Relaxed structures from a DFT study of these cases:
- C on O's site with added H near the interface of amorphous HfO2 on amorphous In2O3
- C on O's site near the interface of amorphous HfO2 on amorphous In2O3

They can include metastable forms and reference structures, such as a clean host or a free molecule. Learned potentials proposed many of the starting structures, and made any amorphous part.

A periodic cell (CHHf40In52O157, charge +4, net moment 1 μB), relaxed in r2SCAN:
251
Lattice="11 0 0 0 11 0 0 0 26.2338" pbc="T T T"
O 10.926 9.542 0.04
Hf 5.357 5.576 0.117
Hf 7.737 8.277 0.224
O 5.865 9.562 0.248
O 9.526 7.236 0.289
O 1.111 0.906 0.54
O 10.967 4.641 0.468
In 9.826 0.259 0.627
O 3.791 6.631 0.631
O 7.728 0.936 0.76
In 1.732 5.81 0.793
O 2.734 3.789 0.976
O 2.84 9.775 1.132
In 0.788 2.936 1.336
In 5.721 0.454 1.371
In 4.382 8.433 1.538
O 3.799 1.399 1.585
O 8.702 9.445 1.699
O 9.944 2.013 1.862
O 5.583 4.749 1.915
O 6.564 7.565 1.856
In 7.975 2.876 1.969
In 10.688 8.446 1.958
O 1.482 7.43 2.206
In 2.152 0.249 2.439
In 4.216 3.239 2.64
O 6.113 2.15 2.654
O 8.403 4.769 2.808
O 1.11 4.893 2.905
O 0.207 10.302 3.112
In 6.716 5.919 3.2
O 5.568 10.257 3.187
O 1.383 2.055 3.263
In 7.374 9.146 3.289
O 4.249 7.69 3.54
In 10.213 5.36 3.579
O 9.991 7.47 3.757
In 10.335 1.481 3.879
In 2.406 6.593 3.86
O 8.302 2.056 4.087
O 3.554 4.692 4.188
In 6.341 1.032 4.5
O 2.642 10.69 4.499
O 4.226 2.184 4.591
In 1.683 3.673 4.625
O 7.192 7.51 4.568
O 10.528 3.49 4.799
O 7.843 10.429 4.847
In 4.207 9.289 4.915
O 6.459 4.964 5.127
In 0.823 9.692 5.069
O 2.264 8.163 5.421
In 8.33 3.566 5.542
O 1.339 5.646 5.622
O 10.666 0.511 5.688
O 9.23 5.47 5.675
In 9.077 7.505 5.678
In 4.844 3.793 5.78
O 5.079 10.991 6.042
In 3.171 1.038 6.084
O 6.661 2.458 6.197
In 6.075 6.732 6.215
O 1.778 2.668 6.522
O 10.382 8.924 6.481
In 8.952 10.563 6.553
O 4.713 8.221 6.729
In 10.826 4.806 6.931
In 2.563 6.78 7.044
O 4.441 5.491 7.131
O 7.609 7.783 7.256
O 9.635 3.024 7.446
In 0.261 1.522 7.515
O 4.263 2.525 7.513
O 1.864 10.963 7.493
In 5.942 1.228 7.717
O 7.402 10.662 7.927
O 1.627 5.003 8.192
O 10.204 6.445 8.176
In 5.9 9.169 8.214
O 10.073 10.987 8.404
O 7.435 4.904 8.464
In 2.774 3.4 8.625
In 0.191 9.093 8.56
O 1.691 7.676 8.687
O 4.608 10.834 8.893
In 5.492 5.192 8.973
In 8.348 6.807 9.017
In 8.484 3.276 9.306
O 5.982 7.221 9.287
O 1.354 2.07 9.423
In 2.565 0.207 9.482
O 6.785 1.904 9.529
In 0.613 5.971 9.729
O 9.427 8.653 9.754
In 8.592 10.73 9.932
O 10.16 4.363 10.038
O 4.097 4.28 10.088
O 6.654 9.743 10.308
O 1.143 9.992 10.358
In 5.536 0.571 10.707
O 9.273 1.728 10.733
O 3.445 7.975 10.759
In 0.154 2.866 11.1
O 3.56 0.977 11.197
C 4.091 7.093 11.226
O 8.022 6.767 11.279
In 6.285 7.91 11.26
O 7.293 4.046 11.419
O 1.539 4.649 11.423
H 6.341 3.858 11.49
O 0.49 7.129 11.483
In 9.593 8.149 11.853
In 1.671 8.835 11.933
In 3.491 5.05 12.024
O 8.784 10.129 12.103
In 8.045 2.278 12.399
O 6.522 0.879 12.465
O 0.95 1.802 12.764
In 3.076 1.994 12.923
O 9.924 3.941 12.904
O 4.476 3.544 13.037
In 0.31 5.551 13.024
O 5.669 8.736 13.014
In 8.168 5.306 13.065
O 0.098 9.047 13.335
O 9.566 6.831 13.528
O 3.01 9.041 13.456
In 7.075 10.142 13.516
In 10.12 10.81 13.657
O 9.25 1.628 13.998
O 7.198 3.363 14.128
O 3.955 6.028 14.054
O 1.486 4.09 14.209
O 6.717 5.883 14.424
O 3.679 0.943 14.57
Hf 0.115 2.685 14.6
Hf 4.41 8.079 14.672
Hf 5.388 4.245 14.815
O 0.824 6.506 14.834
O 8.791 9.388 14.755
In 2.216 10.439 14.838
O 0.482 0.568 15.11
O 6.941 0.377 15.222
Hf 10.457 7.981 15.266
O 6.174 8.383 15.502
Hf 2.441 5.496 15.563
Hf 7.968 2.219 15.7
O 9.642 3.643 15.688
O 1.198 8.893 15.773
O 3.58 3.817 15.859
O 3.866 9.733 16.043
Hf 4.928 0.629 16.238
O 5.908 2.619 16.243
O 9.164 6.508 16.24
O 3.376 7.192 16.277
Hf 7.111 6.849 16.372
O 0.929 2.481 16.539
O 9.208 0.826 16.605
O 5.697 5.35 16.627
Hf 8.107 10.084 16.637
O 9.968 9.157 17.001
Hf 9.35 4.763 17.347
Hf 0.148 0.836 17.448
O 1.81 5.058 17.395
Hf 2.341 8.55 17.418
O 8.022 3.224 17.543
O 6.25 10.768 17.515
O 3.629 1.151 17.609
O 7.487 8.377 17.65
Hf 2.584 3.117 17.669
Hf 6.238 4.035 18.026
O 1.463 10.38 17.96
O 0.769 7.46 18.115
O 7.611 5.655 18.229
O 4.409 3.445 18.529
O 10.634 4.486 18.772
O 8.517 10.285 18.828
O 1.503 1.7 18.926
O 10.087 1.577 19.033
Hf 10.155 8.622 18.994
O 3.209 9.037 19.23
Hf 6.551 9.661 19.165
Hf 2.936 0.145 19.438
Hf 1.259 5.831 19.391
O 5.806 7.857 19.509
O 2.142 3.893 19.634
O 3.191 6.272 19.605
O 9.026 7.272 19.859
O 4.968 10.75 19.915
O 6.119 4.513 20.076
Hf 0.238 2.958 20.152
Hf 7.131 6.435 20.266
Hf 8.942 0.604 20.433
O 10.554 10 20.356
Hf 4.099 3.675 20.517
O 7.212 1.811 20.571
O 0.466 7.522 20.602
Hf 4.034 7.649 20.622
O 3.656 1.715 20.787
O 7.203 10.251 21.054
O 0.315 4.965 21.166
O 1.974 10.737 21.231
O 9.586 2.509 21.324
O 8.455 5.157 21.273
Hf 5.646 0.789 21.554
O 5.485 6.642 21.644
Hf 7.483 3.494 21.818
Hf 0.881 9.129 21.835
O 3.208 4.742 21.944
Hf 9.886 6.573 21.87
O 1.089 2.49 21.987
O 7.824 7.605 21.99
O 5.388 2.878 22.123
O 2.755 8.016 22.13
O 9.303 0.164 22.379
O 10.02 8.558 22.674
O 4.269 10.921 22.719
Hf 2.502 1.091 22.827
Hf 8.052 9.588 22.899
Hf 1.32 4.476 23.027
O 6.524 4.772 23.223
O 0.551 6.46 23.25
Hf 10.245 1.797 23.287
O 6.779 0.319 23.481
O 8.229 2.743 23.471
Hf 6.643 6.772 23.48
Hf 4.466 4.415 23.551
O 6.215 8.806 23.694
O 0.828 0.573 23.779
O 2.996 2.855 23.79
O 9.065 6.333 23.911
O 1.178 9.019 23.899
O 10.758 3.679 24.017
Hf 2.658 7.322 24.128
O 4.702 6.385 24.216
O 2.553 5.26 24.429
Hf 5.062 10.319 24.539
Hf 10.478 7.909 24.738
O 3.164 0.47 24.846
O 8.629 9.109 24.827
O 3.555 8.946 24.946
O 9.378 1.123 25.016
Hf 7.455 1.798 25.087
In 9.415 4.793 25.343
O 4.966 3.863 25.443
O 5.506 1.162 25.552
O 6.909 6.612 25.589
Hf 1.823 10.148 25.586
O 1.266 7.327 25.651
In 3.539 2.286 25.856
O 7.899 3.572 26.12

A periodic cell (CHHf40In52O157, charge +4, net moment 1 μB), relaxed in r2SCAN:
251
Lattice="11 0 0 0 11 0 0 0 26.2338" pbc="T T T"
O 10.898 9.491 0.017
Hf 5.395 5.483 0.125
Hf 7.74 8.213 0.234
O 5.846 9.503 0.245
O 9.53 7.186 0.286
O 10.976 4.579 0.407
O 1.098 0.847 0.526
In 9.836 0.217 0.631
In 1.756 5.72 0.644
O 3.81 6.513 0.603
O 7.722 0.862 0.757
O 2.735 3.699 0.958
O 2.803 9.694 1.125
In 0.773 2.894 1.346
In 5.712 0.371 1.378
In 4.354 8.337 1.453
O 3.791 1.31 1.591
O 8.676 9.362 1.732
O 6.528 7.482 1.813
O 9.931 1.96 1.874
O 5.614 4.635 1.902
In 10.686 8.363 1.924
In 7.955 2.799 1.955
O 1.452 7.288 2.101
In 2.122 0.181 2.42
In 4.23 3.14 2.64
O 6.104 2.054 2.658
O 8.448 4.726 2.663
O 1.084 4.756 2.862
In 6.767 5.835 3.143
O 0.16 10.262 3.064
O 1.359 1.961 3.249
O 5.526 10.206 3.248
In 7.351 9.107 3.327
In 10.216 5.316 3.519
O 4.202 7.604 3.453
In 2.376 6.487 3.762
O 10.159 7.459 3.832
In 10.309 1.414 3.901
O 8.27 2.004 4.084
O 3.553 4.564 4.144
O 7.307 7.4 4.48
O 2.553 10.674 4.55
In 6.296 0.982 4.554
In 1.691 3.563 4.582
O 4.269 2.054 4.66
O 10.544 3.388 4.836
In 4.08 9.233 4.776
O 7.734 10.387 4.938
In 0.7 9.593 5.001
O 6.421 4.891 5.075
O 2.165 8.1 5.287
In 8.286 3.5 5.527
O 9.191 5.365 5.473
O 1.364 5.563 5.53
O 10.573 0.449 5.738
In 9.198 7.386 5.746
In 4.807 3.749 5.804
In 6.076 6.722 6.064
In 3.124 0.973 6.173
O 6.633 2.413 6.24
O 5.005 10.867 6.259
O 1.733 2.604 6.505
O 4.603 8.122 6.527
O 10.374 8.933 6.56
In 8.862 10.462 6.65
In 10.848 4.679 6.763
In 2.514 6.763 6.931
O 4.383 5.51 7.061
O 7.555 7.915 7.076
In 0.199 1.516 7.527
O 9.581 3.047 7.484
O 4.182 2.518 7.559
O 1.79 10.941 7.68
O 10.004 6.331 7.798
In 5.916 1.346 7.862
In 5.621 9.382 7.862
O 7.314 10.668 8.068
O 1.536 5.04 8.168
O 9.976 0.015 8.538
O 7.281 5.138 8.52
O 1.66 7.735 8.557
In 0.367 9.351 8.568
In 2.784 3.532 8.709
In 8.26 7.008 8.822
In 5.315 5.68 8.95
O 4.632 10.954 9.116
O 5.906 7.699 9.202
In 8.526 3.587 9.286
O 1.322 2.146 9.394
In 0.369 6.264 9.454
O 6.935 1.984 9.594
In 2.593 0.365 9.656
O 9.745 8.192 9.754
In 8.39 0.177 9.986
O 4.18 4.44 10.048
O 10.238 4.603 10.143
O 1.374 9.9 10.473
O 9.292 2.074 10.758
In 5.48 1 10.931
O 6.631 10.145 10.924
In 0.236 2.964 11.043
O 7.488 6.737 11.081
In 5.642 8.337 11.193
O 3.498 1.393 11.286
O 7.541 4.51 11.324
O 3.846 7.239 11.256
O 0.725 6.992 11.446
O 1.858 4.287 11.717
C 7.243 5.666 11.711
In 9.901 8.278 11.81
In 2.162 8.5 11.773
O 9.098 10.282 11.862
In 3.719 5.274 11.959
O 6.729 1.258 12.53
In 8.2 2.685 12.482
H 6.723 5.789 12.677
O 0.763 1.756 12.766
In 0.484 5.495 12.92
In 2.894 2.439 13.042
O 4.579 3.727 13.099
O 9.993 4.012 13.088
O 5.937 8.669 13.206
In 7.267 10.313 13.208
In 10.416 0.024 13.333
O 0.301 9.11 13.253
O 9.619 6.924 13.378
O 3.219 9.086 13.431
O 9.24 1.651 14.033
O 4.027 6.091 14.143
O 7.299 3.567 14.238
O 1.546 3.974 14.307
In 8.696 5.286 14.306
O 3.611 1.11 14.522
O 8.866 9.503 14.564
Hf 0.087 2.664 14.682
O 6.75 5.992 14.724
Hf 4.564 8.145 14.726
In 2.281 10.475 14.695
O 0.781 6.459 14.787
Hf 5.372 4.34 14.891
O 6.905 0.365 15.133
O 0.517 0.569 15.114
Hf 10.551 8.161 15.083
Hf 2.448 5.557 15.596
Hf 7.91 2.138 15.689
O 9.615 3.745 15.7
O 1.294 8.904 15.675
O 6.245 8.468 15.814
O 3.582 3.875 15.908
O 3.926 9.798 15.936
Hf 4.896 0.639 16.157
O 5.893 2.627 16.221
O 9.083 6.407 16.184
O 3.385 7.242 16.319
Hf 8.081 10.04 16.469
O 9.159 0.812 16.582
O 0.831 2.488 16.621
Hf 7.027 6.85 16.621
O 5.615 5.345 16.83
O 10.029 9.259 16.837
Hf 0.108 0.771 17.432
O 1.782 5.073 17.403
Hf 2.25 8.524 17.427
O 6.255 10.736 17.444
O 8.017 3.176 17.55
Hf 9.319 4.718 17.474
O 3.616 1.143 17.567
Hf 2.559 3.112 17.672
O 7.848 8.356 17.768
O 1.483 10.379 17.912
Hf 6.217 3.957 18.09
O 0.668 7.473 18.123
O 7.635 5.589 18.328
O 4.394 3.354 18.562
O 10.64 4.449 18.833
Hf 9.921 8.608 18.837
O 8.502 10.369 18.766
O 1.511 1.67 18.931
O 10.096 1.551 19.033
Hf 6.571 9.675 19.109
O 3.212 9.035 19.174
Hf 2.936 0.134 19.397
Hf 1.24 5.825 19.425
O 5.854 7.811 19.356
O 2.142 3.879 19.638
O 3.168 6.285 19.587
O 9.052 7.184 19.896
O 4.976 10.713 19.892
O 6.08 4.471 20.119
Hf 0.256 2.904 20.17
Hf 7.121 6.407 20.315
O 10.49 9.883 20.256
Hf 8.944 0.575 20.417
Hf 4.079 3.618 20.54
O 7.2 1.771 20.557
Hf 4.046 7.674 20.552
O 0.508 7.402 20.662
O 3.649 1.659 20.796
O 7.209 10.196 21.024
O 0.317 4.887 21.202
O 1.933 10.704 21.186
O 9.584 2.454 21.329
O 8.453 5.091 21.265
Hf 5.642 0.736 21.551
O 5.482 6.7 21.601
Hf 7.473 3.442 21.817
Hf 0.849 9.073 21.759
Hf 9.901 6.499 21.861
O 1.093 2.428 21.994
O 3.205 4.71 21.964
O 7.827 7.547 22.002
O 5.377 2.808 22.146
O 2.779 8.003 22.074
O 9.324 0.092 22.356
O 10.016 8.496 22.652
O 4.257 10.853 22.699
Hf 2.487 1.018 22.816
Hf 8.056 9.533 22.88
Hf 1.316 4.406 23.05
O 6.494 4.751 23.171
Hf 10.236 1.733 23.289
O 0.565 6.397 23.271
O 6.773 0.27 23.459
O 8.21 2.695 23.474
Hf 6.617 6.745 23.486
Hf 4.459 4.35 23.563
O 6.201 8.768 23.672
O 0.82 0.529 23.795
O 2.977 2.794 23.789
O 1.176 8.982 23.833
O 9.081 6.271 23.908
O 10.742 3.611 24.01
Hf 2.655 7.278 24.055
O 4.683 6.332 24.177
O 2.534 5.212 24.472
Hf 5.047 10.262 24.524
Hf 10.478 7.85 24.706
O 3.155 0.393 24.835
O 8.605 9.03 24.805
O 3.551 8.876 24.931
O 9.359 1.052 25.007
Hf 7.439 1.727 25.08
In 9.392 4.722 25.326
O 4.973 3.787 25.437
O 5.495 1.091 25.552
O 6.914 6.552 25.567
O 1.29 7.344 25.612
Hf 1.799 10.066 25.557
In 3.521 2.205 25.852
O 7.87 3.507 26.103

A periodic cell (CHHf40In52O157, charge +4, net moment 1 μB), relaxed in r2SCAN:
251
Lattice="11 0 0 0 11 0 0 0 26.2338" pbc="T T T"
O 10.875 9.505 0.022
Hf 5.682 5.41 0.3
O 9.526 7.185 0.308
Hf 7.71 8.145 0.286
O 5.768 9.422 0.312
O 10.988 4.54 0.439
O 3.957 6.343 0.415
O 1.028 0.863 0.53
In 1.838 5.627 0.52
In 9.793 0.22 0.65
O 7.701 0.863 0.748
O 2.727 3.66 0.96
O 2.719 9.755 1.048
In 4.074 8.223 1.249
In 5.692 0.295 1.444
In 0.757 2.871 1.404
O 3.776 1.288 1.625
O 6.591 7.025 1.578
O 8.63 9.322 1.756
In 10.805 8.295 1.891
O 9.896 1.919 1.95
O 5.641 4.479 2.042
O 1.656 7.248 1.97
In 7.923 2.774 2.051
In 2.1 0.166 2.442
O 6.106 1.945 2.711
In 4.226 3.061 2.757
O 8.428 4.665 2.808
O 1.121 4.733 2.895
O 0.255 10.117 3.092
O 1.34 1.931 3.278
In 6.741 5.797 3.257
O 4.231 7.559 3.255
In 7.468 9.221 3.448
O 5.61 10.205 3.351
In 10.236 5.211 3.581
In 2.399 6.428 3.745
O 10.277 7.337 3.734
In 10.284 1.417 3.993
O 8.247 2.016 4.171
O 3.547 4.573 4.22
O 7.393 7.429 4.436
O 2.685 10.636 4.548
In 1.679 3.543 4.641
In 4.157 9.122 4.646
In 6.313 1.023 4.67
O 4.298 2.113 4.749
O 10.509 3.394 4.83
In 0.862 9.616 5.08
O 7.805 10.443 5.051
O 6.443 4.943 5.173
O 2.3 8.004 5.301
In 8.31 3.539 5.601
O 1.306 5.529 5.584
In 9.342 7.418 5.62
O 10.604 0.365 5.749
O 9.258 5.399 5.662
In 4.778 3.829 5.946
In 3.171 0.956 6.231
In 6.303 6.76 6.203
O 6.618 2.533 6.303
O 5.099 0.039 6.374
O 1.687 2.417 6.389
O 4.91 8.264 6.372
O 10.547 8.844 6.557
In 8.927 10.324 6.755
In 10.883 4.68 6.943
In 2.502 6.633 6.992
O 4.476 5.668 7.106
O 7.849 7.991 7.054
O 9.606 3.007 7.477
In 0.251 1.439 7.556
O 4.115 2.602 7.701
O 1.853 10.788 7.69
In 5.9 1.438 7.89
In 5.643 9.496 7.864
O 10.294 6.385 8.083
O 7.368 10.742 8.148
O 1.73 4.835 8.187
O 7.344 5.231 8.395
O 10.095 10.903 8.524
In 0.425 9.158 8.618
O 1.792 7.59 8.719
In 8.44 7 8.819
In 5.405 5.791 9.006
O 5.993 7.821 9.124
In 8.474 3.526 9.247
O 4.636 10.92 9.198
In 2.912 3.444 9.261
O 1.293 1.993 9.42
O 6.823 2.188 9.57
In 2.573 0.236 9.686
In 0.694 5.92 9.68
O 9.475 8.56 9.803
In 8.545 10.939 10.001
O 10.188 4.469 10.059
O 4.461 4.546 10.237
O 1.342 9.802 10.619
O 9.241 1.888 10.747
In 5.551 1.099 10.87
In 0.177 2.897 11.041
O 7.226 6.585 11.003
O 6.676 10.232 11.001
O 3.551 1.645 11.062
O 1.871 4.345 11.114
In 5.703 8.386 11.146
O 7.616 4.414 11.244
O 3.904 7.34 11.168
O 0.606 6.903 11.608
C 7.165 5.504 11.66
In 9.905 8.279 11.804
In 2.179 8.358 11.924
In 3.542 5.393 11.966
O 9.093 10.248 12.051
In 8.235 2.746 12.508
O 6.622 1.421 12.592
H 6.634 5.509 12.618
O 0.976 1.665 12.717
O 10.152 3.684 12.856
In 3.014 2.346 12.975
In 10.644 0.042 13.149
O 9.159 6.824 13.077
O 4.369 3.881 13.176
In 10.886 5.553 13.151
O 6.195 8.626 13.21
In 7.249 10.505 13.189
O 3.373 9.271 13.341
O 0.25 9.008 13.401
O 3.026 6.543 13.729
O 9.289 1.537 13.979
O 1.419 4.086 14.136
O 5.679 6.156 14.25
O 7.239 3.614 14.272
In 7.561 7.281 14.301
O 3.748 1.139 14.525
Hf 0.107 2.598 14.615
Hf 4.434 7.969 14.64
In 2.419 10.503 14.744
O 8.765 9.134 14.835
Hf 5.395 4.237 14.9
O 0.565 0.455 15.047
O 0.319 6.426 15.049
O 7 0.338 15.157
Hf 10.688 8.329 15.324
Hf 2.238 5.55 15.427
Hf 7.976 2.231 15.619
O 9.701 3.647 15.616
O 1.508 8.886 15.747
O 6.208 8.186 15.794
O 3.526 3.996 15.855
O 4.058 9.728 15.899
O 8.499 6.395 16.122
Hf 4.976 0.588 16.172
O 5.937 2.534 16.304
O 3.423 7.113 16.254
O 0.974 2.379 16.511
O 9.235 0.914 16.574
Hf 8.191 10.176 16.571
O 5.811 5.218 16.769
O 10.222 9.613 17.001
Hf 9.28 4.8 17.192
Hf 6.791 6.998 17.242
O 1.641 5.064 17.288
Hf 0.174 0.706 17.438
O 6.282 10.625 17.448
O 3.662 1.131 17.54
O 8.084 3.218 17.465
Hf 2.377 8.387 17.535
Hf 2.56 3.192 17.602
O 8.072 8.456 17.802
O 0.512 7.487 17.92
O 1.554 10.295 18.038
Hf 6.296 3.881 18.124
O 4.397 3.39 18.539
O 7.672 5.514 18.494
O 10.535 4.494 18.69
O 8.436 10.516 18.823
O 1.564 1.739 18.898
Hf 9.999 8.659 18.936
O 10.155 1.533 19.04
O 2.9 6.715 19.125
O 5.947 7.721 19.058
O 3.521 9.186 19.052
Hf 6.597 9.715 19.183
Hf 1.073 5.845 19.257
Hf 3.004 0.218 19.358
O 2.145 4.023 19.556
O 5.076 10.849 19.916
O 8.95 7.322 19.978
Hf 0.232 2.972 20.09
O 6.049 4.464 20.162
O 10.454 10.004 20.328
Hf 7.153 6.37 20.416
Hf 3.93 7.747 20.421
Hf 8.966 0.645 20.462
Hf 4.088 3.612 20.525
O 0.4 7.566 20.459
O 7.208 1.835 20.595
O 3.643 1.695 20.825
O 0.276 4.963 21.085
O 7.226 10.219 21.097
O 1.951 10.738 21.152
O 9.604 2.506 21.335
O 8.505 5.107 21.293
O 5.448 6.957 21.402
Hf 5.684 0.788 21.633
Hf 0.821 9.154 21.743
O 1.122 2.511 21.901
Hf 7.455 3.501 21.854
O 3.243 4.828 21.851
Hf 9.911 6.556 21.87
O 2.716 8.107 21.917
O 7.813 7.522 22.127
O 5.378 2.835 22.199
O 9.3 0.169 22.429
O 9.994 8.549 22.654
O 4.251 10.911 22.726
Hf 2.495 1.094 22.766
Hf 1.34 4.456 22.931
Hf 8.072 9.583 22.934
O 6.399 4.939 22.989
O 0.759 6.518 23.005
Hf 10.23 1.819 23.311
Hf 6.352 6.927 23.434
O 6.777 0.389 23.522
O 8.2 2.85 23.547
Hf 4.416 4.434 23.559
O 6.146 8.935 23.632
O 2.988 2.869 23.709
O 0.817 0.619 23.765
O 4.459 6.5 23.843
O 1.138 9.06 23.821
O 9.391 6.264 23.942
O 10.795 3.697 23.955
Hf 2.546 7.326 23.961
O 2.49 5.225 24.433
Hf 4.987 10.328 24.574
Hf 10.444 7.907 24.729
O 3.135 0.509 24.828
O 8.563 9.037 24.845
O 3.474 8.938 24.917
O 9.361 1.185 25.051
Hf 7.412 1.802 25.127
O 5.046 3.864 25.39
In 9.426 4.722 25.352
O 6.903 6.581 25.353
O 1.222 7.266 25.55
Hf 1.733 10.208 25.509
O 5.48 1.112 25.63
In 3.588 2.276 25.868
O 7.794 3.63 26.189

A periodic cell (CHHf40In52O157, net moment 1 μB), relaxed in r2SCAN:
251
Lattice="11 0 0 0 11 0 0 0 26.2338" pbc="T T T"
O 10.872 9.496 0.014
O 9.514 7.13 0.227
Hf 7.718 8.168 0.234
O 5.85 9.481 0.221
Hf 5.479 5.534 0.259
O 0.013 4.587 0.416
O 1.083 0.845 0.545
O 3.825 6.526 0.53
In 9.856 0.256 0.616
O 7.752 0.852 0.733
In 1.776 5.747 0.683
O 2.746 3.706 0.985
O 2.788 9.698 1.1
In 5.747 0.345 1.391
In 0.797 2.921 1.406
In 4.33 8.34 1.466
O 3.803 1.289 1.595
O 6.457 7.247 1.652
O 8.641 9.284 1.722
O 9.935 1.992 1.867
In 10.703 8.382 1.947
In 7.959 2.843 2.005
O 5.577 4.598 1.993
O 1.475 7.312 2.134
In 2.137 0.173 2.445
O 6.127 2.023 2.632
In 4.217 3.089 2.721
O 8.396 4.782 2.704
O 1.09 4.788 2.897
O 0.186 10.246 3.093
O 5.587 10.126 3.195
O 1.391 1.976 3.28
In 6.67 5.833 3.275
O 4.2 7.548 3.412
In 7.42 9.09 3.394
In 10.188 5.3 3.579
O 10.017 7.43 3.738
In 2.363 6.487 3.838
In 10.306 1.415 3.897
O 8.276 2.037 4.081
O 3.555 4.523 4.238
O 2.665 10.619 4.494
In 6.361 0.968 4.562
O 7.158 7.411 4.564
O 4.373 2.002 4.666
In 1.637 3.605 4.669
O 10.488 3.418 4.76
In 4.188 9.118 4.821
O 7.858 10.416 4.921
In 0.815 9.659 5.087
O 6.496 4.816 5.164
O 2.229 8.092 5.354
In 8.364 3.498 5.611
O 9.245 5.452 5.639
O 1.346 5.592 5.602
O 10.64 0.478 5.72
In 9.127 7.497 5.665
In 4.85 3.699 5.873
In 3.205 0.893 6.151
O 5.077 10.715 6.196
O 6.719 2.338 6.267
O 1.822 2.565 6.493
In 6.233 6.485 6.452
O 10.418 8.919 6.532
O 4.666 7.934 6.55
In 8.936 10.489 6.677
In 10.818 4.891 6.979
In 2.695 6.751 7.036
O 7.642 7.945 7.135
O 4.499 5.333 7.322
O 9.643 3.095 7.45
In 0.27 1.534 7.524
O 4.24 2.349 7.508
O 1.846 10.874 7.588
In 6.005 1.273 7.879
In 5.672 9.292 7.862
O 1.652 5.027 8.148
O 7.371 10.624 8.089
O 10.188 6.544 8.164
O 7.39 5.184 8.271
O 10.072 0.047 8.473
In 2.871 3.463 8.587
In 0.327 9.209 8.602
O 1.793 7.708 8.691
In 8.312 7.086 8.96
O 4.682 10.886 9.066
O 5.912 7.645 9.17
In 8.506 3.552 9.285
O 1.416 2.096 9.368
In 5.57 5.446 9.365
In 2.633 0.283 9.581
O 6.909 2.025 9.599
In 0.671 6.067 9.672
O 9.439 8.743 9.792
O 10.325 4.44 9.94
In 8.536 10.909 9.991
O 4.115 4.168 10.088
O 1.322 9.94 10.473
O 9.339 1.924 10.767
In 5.541 0.907 10.88
O 6.675 10.076 10.947
In 0.265 2.93 10.985
O 7.675 6.822 11.101
O 7.75 4.457 11.209
In 5.811 8.171 11.205
O 3.54 1.168 11.316
C 6.915 5.566 11.267
O 3.882 7.218 11.321
O 1.643 4.667 11.457
O 0.548 7.185 11.454
In 2.211 8.506 11.672
In 9.709 8.272 11.834
In 3.653 5.209 11.872
O 9.022 10.302 12.044
H 6.474 5.623 12.276
In 8.146 2.686 12.373
O 6.652 1.266 12.575
O 0.845 1.818 12.744
In 0.438 5.616 12.947
In 3.015 2.261 13.014
O 4.5 3.725 13.114
O 10.018 4.047 13.075
In 10.502 0.14 13.21
O 5.867 8.695 13.242
In 7.209 10.326 13.251
O 0.162 9.161 13.356
O 9.624 6.948 13.451
O 3.114 9.021 13.477
O 9.237 1.704 13.992
In 8.597 5.303 14.146
O 7.239 3.592 14.192
O 1.551 4.056 14.232
O 4.046 6.081 14.229
O 3.638 1.044 14.566
Hf 0.087 2.754 14.633
O 6.732 6.038 14.712
Hf 4.517 8.123 14.717
O 8.69 9.354 14.714
In 2.223 10.454 14.683
O 0.773 6.523 14.839
Hf 5.334 4.393 14.865
O 0.507 0.641 15.097
Hf 10.487 8.21 15.099
O 6.879 0.398 15.173
Hf 7.892 2.191 15.632
Hf 2.421 5.578 15.582
O 9.59 3.79 15.655
O 1.234 8.952 15.731
O 3.552 3.881 15.925
O 6.11 8.464 15.907
O 3.836 9.803 16.012
Hf 4.877 0.629 16.187
O 5.874 2.654 16.228
O 9.075 6.443 16.178
O 3.332 7.247 16.348
Hf 8.075 10.104 16.506
O 9.131 0.886 16.575
O 0.81 2.545 16.607
Hf 7.028 6.889 16.592
O 5.608 5.379 16.816
O 10.063 9.451 16.91
Hf 0.084 0.791 17.383
Hf 9.316 4.764 17.412
O 1.756 5.101 17.408
Hf 2.259 8.585 17.404
O 8.007 3.226 17.506
O 6.223 10.745 17.482
O 3.623 1.183 17.605
Hf 2.541 3.153 17.664
O 7.881 8.395 17.762
O 1.481 10.442 17.942
Hf 6.204 3.984 18.053
O 0.65 7.524 18.122
O 7.623 5.619 18.311
O 4.376 3.411 18.568
O 10.613 4.488 18.817
Hf 9.931 8.659 18.837
O 8.467 10.42 18.805
O 1.498 1.72 18.93
O 10.091 1.573 19.026
Hf 6.56 9.701 19.13
O 3.197 9.085 19.188
O 5.847 7.84 19.331
Hf 2.918 0.182 19.398
Hf 1.214 5.867 19.398
O 2.127 3.927 19.645
O 3.143 6.326 19.581
O 9.048 7.222 19.893
O 4.965 10.738 19.924
Hf 0.244 2.948 20.146
O 6.088 4.488 20.109
Hf 7.126 6.429 20.277
O 10.479 9.927 20.273
Hf 8.943 0.615 20.425
Hf 4.078 3.658 20.545
Hf 4.028 7.716 20.529
O 7.195 1.805 20.57
O 0.499 7.453 20.649
O 3.64 1.704 20.802
O 7.195 10.235 21.049
O 0.296 4.934 21.191
O 1.917 10.757 21.202
O 9.582 2.498 21.323
O 8.443 5.129 21.26
O 5.475 6.725 21.54
Hf 5.64 0.77 21.569
Hf 7.451 3.487 21.818
Hf 9.895 6.539 21.849
Hf 0.848 9.112 21.762
O 1.089 2.483 21.991
O 3.2 4.74 21.968
O 7.813 7.587 21.992
O 2.777 8.061 22.06
O 5.371 2.839 22.153
O 9.317 0.138 22.37
O 10.01 8.538 22.646
O 4.246 10.911 22.719
Hf 2.481 1.072 22.83
Hf 8.051 9.57 22.887
Hf 1.31 4.455 23.039
O 6.463 4.8 23.145
O 0.62 6.463 23.228
Hf 10.229 1.8 23.284
Hf 6.541 6.803 23.43
O 6.771 0.312 23.478
O 8.193 2.733 23.47
Hf 4.441 4.407 23.602
O 6.167 8.829 23.623
O 0.811 0.596 23.801
O 2.992 2.83 23.807
O 1.161 9.034 23.835
O 9.16 6.29 23.874
O 10.731 3.676 24.003
Hf 2.635 7.31 24.045
O 4.616 6.425 24.054
O 2.524 5.237 24.472
Hf 5.036 10.298 24.54
Hf 10.472 7.873 24.696
O 8.573 9.02 24.801
O 3.148 0.442 24.857
O 3.531 8.925 24.906
O 9.37 1.107 24.998
Hf 7.448 1.775 25.102
In 9.403 4.816 25.387
O 4.996 3.88 25.472
O 6.917 6.543 25.454
O 5.504 1.127 25.571
O 1.277 7.358 25.614
Hf 1.79 10.105 25.568
In 3.565 2.25 25.885
O 7.881 3.551 26.127
